DFT results

| crystal | space group | functional | formation energy [eV per atom] |
|---|---|---|---|
| intermetallic SrAl4 | I4/mmm | DFT (r2SCAN) | -0.26 |